crystal	space group	system	functional	remark	result
SnSiGe2	Fmm2	+2% biaxial strain in the (001) plane	optB88-vdW	-	computed energy gap 0.00 eV
Al5Cu3Co2	P4/mmm, no. 123	-	SevenNet-l3i5 (machine-learned potential)	-	lowest zone-centre optic mode frequency (negative when imaginary) 57.13 cm-1
delta′-niobium nitride	-	at p = 20 GPa	PBE	-	product of resistivity and electron mean free path in the ab plane 23.77 10⁻¹⁶ Ω m²; ρ_0λ along c 16.16 10⁻¹⁶ Ω m²
Zn3Cd2MgO6	Cm, no. 8	-	MACE-MPA-0+D3(BJ) (machine-learned potential)	-	lowest zone-centre optic mode frequency (negative when imaginary) 51.34 cm-1
Ni3Pd2PtFe2	Pmm2, no. 25	-	EAM (force field)	-	bulk elastic modulus 167 GPa
NbVO4	Cmmm, no. 65	-	SCAN	-	magnetic moment per atom 0.33 μB/atom
MoWP2Br2	P-6m2, no. 187	at p = 2 GPa	PBE+D3(BJ)	-	N(E) within ~0.2 eV of E_F 0.869 states/eV per atom
Li2SnMoO6	R-3	-3% biaxial strain in the (0001) plane	PET-OMAD-S (machine-learned potential)	without LO-TO splitting	highest optical phonon frequency at Γ 839 cm-1